Calculated properties

Crystal; Symmetry; Functional; Width of the fully spin-polarized energy window below the VBM [eV]; Width of the fully spin-polarized energy window above the CBM [eV]
KBaPuBr6; P4_2nm; r²SCAN+U; 0.81; 1.70
CaTiW(PO4)3; Cc; r²SCAN+U; 0.97; 0.80
Tl4US4; C2/m; r²SCAN+rVV10; 0.98; 0.31
Rb2Pu3AsO12; P-1; r²SCAN+U; 0.59; 0.67
RbTlUCl6; P-31c; r²SCAN+U; 1.16; 0.89
C14H12CuN6O2S2; P-1; r²SCAN+rVV10; 0.20; 0.58
Ca2AlMoO6; P21/c; r²SCAN+U; 1.71; 0.58
NaMgPdCl6; C2/c; r2SCAN meta-GGA; 1.00; 0.36